First-principles data

At the DFT-r2SCAN level, aluminum-site tin (Sn_Al) in monoclinic Al7BN8 (Cm) (an ordered alloy, on the 4b site with 4 N neighbours at a mean 1.90 Å) shows a nearest-neighbor Sn-N distance (charge state 0) of 2.07 angstrom, a displacement of Sn from the lattice site in charge state 0 of 0.21 angstrom, a nearest-neighbor Sn-N distance (charge state -1) of 2.11 angstrom and a displacement of Sn from the lattice site in charge state -1 of 0.33 angstrom.